DFT results

Formula & Space group & Method & Remark & Density of states within about 0.2 eV of the Fermi energy [states/eV per atom] \\
\hline
Sr$_2$AgAuSb$_2$ & P$\bar{6}$m2, #187 & DFT (LDA) & doubtful & 0.050 \\